Calculated properties

N on O's site near the interface of SiO2 on the polar faces of GaN, 5.8 Å into the amorphous SiO2 from interface 1, the Ga face, (0001), of GaN against SiO2, at a site bonded to 2 Si
functional: HISS
remark: one site in one model; the same calculation in HSE06 missed its lab check
+1/0 trap level above the GaN valence band edge: 0.82 eV
0/-1 trap level above the GaN valence band edge: 3.18 eV